{"compound": "shorted MIM capacitor with a wurtzite Ga0.67Sc0.33N(0001) dielectric and Pt(111) electrodes", "system": "sharp-interface monodomain model, 8 cation planes, ordered supercell with zigzag minority-cation chains, Pt (fcc, Fm-3m) strained to the film's in-plane cell", "method": "LDA on r2SCAN+rVV10 geometries", "remark": "not checked against measurements", "out-of-plane electric field in the film (negative if it opposes the polarization) [MV/cm]": 1.3}
{"compound": "Pt(001)/P4mm-BaTiO3(001)/Pt(001) junction in short circuit", "system": "16-cation-layer film, bottom/top termination TiO2/BaO, fcc-Pt strained to the film lattice, abrupt monodomain model, upward polarization obtained by spontaneous switching of the downward state", "method": "PBEsol on r2SCAN+rVV10 geometries", "remark": "not checked against measurements; a band edge may be pinned at the Fermi level", "out-of-plane electric field in the film (negative if it opposes the polarization) [MV/cm]": 1.9}
{"compound": "CoAl(001)/BaTiO3(001)/CoAl(001) capacitor (P4mm film, Co-terminated electrodes) under short-circuit boundary conditions", "system": "16 cation planes thick, ending in TiO2 below and BaO above, CsCl-type CoAl strained to fit the film, abrupt single-domain model, polarized away from the top interface", "method": "LDA on r2SCAN+rVV10 geometries", "remark": "not checked against measurements; sensitive to spin; carriers spilled into the film in r2SCAN+rVV10, so barriers and fields reflect a pinned band edge, not the interface", "out-of-plane electric field in the film (negative if it opposes the polarization) [MV/cm]": -1.7}
{"compound": "shorted Hf0.5Zr0.5O2 FeCAP (Pca21 phase, (001) orientation) with CoAl(110) on both sides", "system": "8 cation layers thick, ordered alloy, CsCl-type CoAl strained to match the film, abrupt interfaces, single domain, polarization relative to cubic fluorite", "method": "LDA on r2SCAN+rVV10 geometries", "remark": "not checked against measurements; the electrode is strained by up to 6.9%; sensitive to spin", "out-of-plane electric field in the film (negative if it opposes the polarization) [MV/cm]": 4.4}
{"compound": "a shorted capacitor of tetragonal (P4mm) KNbO3 (001) between SrO-ended SrIrO3(001) electrodes", "system": "17 cation planes thick, ending in NbO2, cubic perovskite SrIrO3 strained to fit the film, abrupt single-domain model", "method": "PBEsol on r2SCAN+rVV10 geometries", "remark": "not checked against measurements; sensitive to the k-mesh; carriers spilled into the film in r2SCAN+rVV10, so barriers and fields reflect a pinned band edge, not the interface", "out-of-plane electric field in the film (negative if it opposes the polarization) [MV/cm]": -1.4}
{"compound": "a shorted capacitor of tetragonal (P4mm) PbTiO3 (001) between SrO-ended SrRuO3(001) electrodes", "system": "17 cation planes thick, ending in TiO2, cubic perovskite SrRuO3 strained to fit the film, abrupt single-domain model, with Hf in place of all the outermost cations at its top interface, polarized toward the top interface", "method": "PBEsol on r2SCAN+rVV10 geometries", "remark": "not checked against measurements; sensitive to spin; a band edge is near the Fermi level in r2SCAN+rVV10, so carriers may spill into the film", "out-of-plane electric field in the film (negative if it opposes the polarization) [MV/cm]": -4.2}
{"compound": "Au(001)/P4mm-BaTiO3(001)/Au(001) junction in short circuit", "system": "16 cation planes thick, ending in TiO2 below and BaO above, fcc Au strained to fit the film, abrupt single-domain model, polarized toward the top interface", "method": "LDA on r2SCAN+rVV10 geometries", "remark": "not checked against measurements; sensitive to the k-mesh; a band edge is near the Fermi level in r2SCAN+rVV10, so carriers may spill into the film", "out-of-plane electric field in the film (negative if it opposes the polarization) [MV/cm]": 0.4}
{"compound": "TaN(001)/Pca2_1-HfO2(001)/TaN(001) capacitor under short-circuit boundary conditions", "system": "8 cation layers, rock-salt TaN strained to match the film, abrupt interfaces, single domain, polarization referenced to cubic fluorite", "method": "PBEsol on r2SCAN+rVV10 geometries", "remark": "not checked against measurements; the electrode is strained by up to 6.4%; an electrode reconstructed", "out-of-plane electric field in the film (negative if it opposes the polarization) [MV/cm]": -3.9}
{"compound": "a shorted capacitor of tetragonal (P4mm) BaTiO3 (001) between TiC(001) electrodes", "system": "17 cation planes thick, ending in TiO2, rock-salt TiC strained to fit the film, abrupt single-domain model", "method": "r2SCAN+rVV10", "remark": "not checked against measurements; the electrode is strained by up to 8.2%; carriers spilled into the film in r2SCAN+rVV10, so barriers and fields reflect a pinned band edge, not the interface", "out-of-plane electric field in the film (negative if it opposes the polarization) [MV/cm]": -2.4}
{"compound": "shorted Al0.67Sc0.33N thin-film capacitor (wurtzite structure, (0001) orientation) with TiB2(0001) electrodes terminated by titanium", "system": "8 cation layers thick, ordered alloy with zigzag minority-cation chains, AlB2-type TiB2 strained to match the film, abrupt interfaces, single domain", "method": "RPBE on r2SCAN+rVV10 geometries", "remark": "not checked against measurements; the electrode is strained by up to 6.8%; sensitive to spin", "out-of-plane electric field in the film (negative if it opposes the polarization) [MV/cm]": 6.1}
{"compound": "wurtzite-phase AlN (0001) layer between two grounded Hf (0001) contacts", "system": "8 cation planes thick, hcp Hf strained to fit the film, single domain", "method": "TASK on r2SCAN+rVV10 geometries", "remark": "not checked against measurements; an interface reacted", "out-of-plane electric field in the film (negative if it opposes the polarization) [MV/cm]": 2.5}
{"compound": "short-circuited MoN(0001)/Pca2_1-HfO2(001)/MoN(0001) heterostructure with each electrode terminated by its Mo plane", "system": "MFM stack with abrupt interfaces, single-domain FE of 8 cation layers, NiAs-type MoN strained to the FE lattice, P counted from nonpolar cubic fluorite", "method": "LDA on r2SCAN+rVV10 geometries", "remark": "not checked against measurements; the electrode is strained by up to 5.7%", "out-of-plane electric field in the film (negative if it opposes the polarization) [MV/cm]": 2.4}
{"compound": "a shorted capacitor of polar (Pca21) Hf0.5Zr0.5O2 (111) between Ru(0001) electrodes", "system": "6 cation planes thick, ordered alloy, hcp Ru strained to fit the film, abrupt single-domain model, polarization counted from cubic fluorite, with 1/2 O removed for each outermost cation at its top interface, polarized away from the top interface", "method": "RPBE on r2SCAN+rVV10 geometries", "remark": "not checked against measurements", "out-of-plane electric field in the film (negative if it opposes the polarization) [MV/cm]": 2.4}
{"compound": "short-circuited VN(111)/Pca2_1-ZrO2(001)/VN(111) heterostructure with each electrode terminated by its N plane", "system": "8 cation layers, rock-salt VN strained to match the film, abrupt interfaces, single domain, polarization referenced to cubic fluorite", "method": "LDA on r2SCAN+rVV10 geometries", "remark": "not checked against measurements; the electrode is strained by up to 5.0%; an electrode reconstructed", "out-of-plane electric field in the film (negative if it opposes the polarization) [MV/cm]": 2.5}
{"compound": "(001)-oriented polar orthorhombic Hf0.5Zr0.5O2 (space group Pca2_1) between short-circuited (110)-oriented molybdenum electrodes", "system": "8 cation monolayers, ordered alloy, bcc Mo epitaxially strained to the film, abrupt interfaces, single domain, cubic fluorite reference for P, modified top interface (outermost cations all La, 1/2 O vacancies per outermost cation), P directed from the film into the top electrode", "method": "LDA on r2SCAN+rVV10 geometries", "remark": "not checked against measurements", "out-of-plane electric field in the film (negative if it opposes the polarization) [MV/cm]": -0.4}
{"compound": "short-circuited MoN(0001)/Pca2_1-ZrO2(001)/MoN(0001) heterostructure with each electrode terminated by its N plane", "system": "MFM stack with abrupt interfaces, single-domain FE of 8 cation layers, NiAs-type MoN strained to the FE lattice, P counted from nonpolar cubic fluorite", "method": "PBEsol on r2SCAN+rVV10 geometries", "remark": "not checked against measurements; the electrode is strained by up to 7.6%; an electrode reconstructed", "out-of-plane electric field in the film (negative if it opposes the polarization) [MV/cm]": 7.7}